{"formula": "Lu₂ScAlO₆", "sg": "No. 187", "xc": "DFT (PBEsol)", "c13 [GPa]": 130.2, "c33 [GPa]": 263.5, "c44 [GPa]": 100.4, "Poisson's ratio (Voigt–Reuss–Hill average)": 0.306, "vL (polycrystal) [km s⁻¹]": 6.335, "transverse elastic wave velocity in the polycrystal [km s⁻¹]": 3.351}
{"formula": "ZrHfN2", "sg": "P4/mmm", "case": "on the lattice of ZrTiN2", "xc": "DFT (PBEsol)", "c13 [GPa]": 138.2, "c33 [GPa]": 897.5, "c44 [GPa]": 131.8, "Poisson's ratio (Voigt–Reuss–Hill average)": 0.275, "vL (polycrystal) [km s⁻¹]": 7.549, "transverse elastic wave velocity in the polycrystal [km s⁻¹]": 4.204}